ScCuSSe in C2/m / PET-OMat-S (machine-learned potential) / compression modulus: 64 GPa
NaLiMnBr4 in I-4 / PET-OMat-S (machine-learned potential) / compression modulus: 8 GPa
AuCuSn2 in P-3m1 / PBEsol / compression modulus: 90 GPa
Al3BP4 in Cm / r²SCAN / compression modulus: 101 GPa